NH2-functionalized α-cristobalite SiO2(101) with 4.9 groups/nm², reaction N-H* + AlCl3 → N-AlCl2* + HCl (first ligand exchange), 1.63 nm² simulation cell | rev-vdW-DF2//r2SCAN+rVV10 (remark: not checked against measurements; the surface is metastable, as it has a lower form) | adsorption energy before reaction (negative if bound) -2.15 eV | reaction energy (from the separated reactants to the separated products) -0.77 eV | reaction energy (from the separated reactants to the separated products, at the best site found) -0.83 eV | reaction energy (from the separated reactants to the adsorbed products, before desorption) -1.25 eV | desorption energy of the gaseous product 0.48 eV
hydrogen-covered silicon (110) surface, reaction GeH3(g) + H* → GeH4(g) (abstraction by a radical) at a surface Si atom, 1.25 nm² simulation cell | RPBE//r2SCAN+rVV10 (remark: not checked against measurements) | adsorption energy before reaction (negative if bound) 0.09 eV | reaction energy (from the separated reactants to the separated products) -0.28 eV | reaction energy (from the separated reactants to the adsorbed products, before desorption) -0.16 eV | desorption energy of the gaseous product -0.12 eV
H-terminated Si0.5Ge0.5(100)-(2×1) surface with one H per dimer atom, etch step (*Ge)(*GeH)(*Si)SiF + HF(g) → (*Ge)(*Si)SiF2 + *GeH2 (HF breaking the Si-Ge dimer bond), initial Si site coordination: 1 F at 1.61 Å + 1 Si at 2.36 Å + 2 Ge at 2.39/2.45 Å, A_cell = 1.22 nm² | RPBE//r2SCAN+rVV10 (remark: not checked against measurements; one random arrangement of the alloy) | adsorption energy before reaction (negative if bound) -0.06 eV | reaction energy (from the separated reactants to the product) -0.93 eV